PBEsol + non-self-consistent spin-orbit coupling on rescaled r2SCAN geometries predicts that a free-standing 1.21 nm thick (110) film of Rh [Fm-3m] (9 atomic layers, 300 K, current along [1-10]) (remark: not checked against measurements; functionals differ widely on its moments) has a ballistic conductance per unit width of 25.6 G₀/nm, a Sharvin conductance per unit cross section G_Sh/A of 1.65 ×10¹⁵ S/m², a ballistic conductance per area normalized to the bulk value of 0.723 and a conductivity normalised by its bulk value at the same constant τ of 0.518.
harmonic transition-state theory on r2SCAN+rVV10//rev-vdW-DF2 gives decomposition of adsorbed Ir(CH2CHCH2)(CO) to adsorbed Ir(CH2CHCH2) and adsorbed CO on the Ir(211) surface (remark: the same calculation in rev-vdW-DF2 missed its lab check on barriers) a log10(k_1/s⁻¹), forward step, T = 200 °C of 5.4, a log10(k_1/s⁻¹), forward step, T = 300 °C of 6.6, a log10(k_1/s⁻¹), forward step, T = 400 °C of 7.5 and a log10 of the backward rate constant in site⁻¹ s⁻¹ at 300 °C and unit coverages of 4.1.
one-shot HSE06 on r2SCAN+rVV10 orbitals and geometries gives a substrate-free HfO2 film 6 cation layers thick, cut parallel to the (110) plane of the tetragonal P42/nmc crystal (indexed with a = 3.6 Å, b = 3.6 Å, c = 5.2 Å, no adsorbates, symmetry imposed) (remark: not checked against measurements; keeps its phase only while its symmetry is held; the k-mesh can miss a band edge) an ionization energy averaged over both surfaces of 8.28 eV, a mean of the top- and bottom-surface EAs of 3.10 eV and a computed E_g (counting any surface states) of 5.18 eV.
transition-state theory on HSE06-D3(BJ)//r2SCAN+rVV10 gives the reaction Ru(tmm)(CO)3 → C7H5O3Ru* + H* (by C-H scission; Ru(tmm)(CO)3 = tricarbonyl(trimethylenemethane)ruthenium) at a full inhibitor layer of acetic acid (bound by AcOH + OH* → C2H3O2* + H2O; 5.7 per nm²) on wurtzite CoO(0001) with 5.7 bridging OH per nm² (a model of cobalt's native oxide) (1.40 nm² cell, gas at 10 Pa) (remark: not checked against measurements; from a constrained structure, not a true saddle; the final products' energy is unknown; with estimated vibrations) a log10 of the net turnover frequency in s⁻¹ at 150 °C, neglecting competing reactions of -38.3, a log10 of the net turnover frequency in s⁻¹ at 250 °C, neglecting competing reactions of -31.1 and a log10 of the net turnover frequency in s⁻¹ at 350 °C, neglecting competing reactions of -26.2.